wurtzite gallium nitride (#186), F(N)-Mn(Ga) complex, charge -1, spin 5/2, about C1 symmetry, nucleus: Ga with 3 N at 2.00 to 2.06 Å, 3.08 Å from the atom with the most spin / HSE06 (remark: the isotropic part lacks core polarization) / isotropic ⁶⁹Ga hyperfine coupling a: -8.82 MHz / axial ⁶⁹Ga hyperfine coupling b (A∥ = a + 2b): 0.62 MHz